Calculated properties

According to r²SCAN, an O vacancy with added 2 H near the interface of amorphous HfO2 on amorphous In2O3 (2.0 Å into the amorphous HfO2 from interface 1) (remark: one site in one model; a lower structure may be missing; the passivant doesn't stay bonded at the defect; binding against interstitial H probably comes from the glass's unlike sites, not an attraction; not checked against measurements) has a H binding energy, positive when bound, referenced to 2 separate H_i 5.4 Å into a-HfO$_2$, E$_F$ at mid-gap of a-In$_2$O$_3$ of 0.91 eV.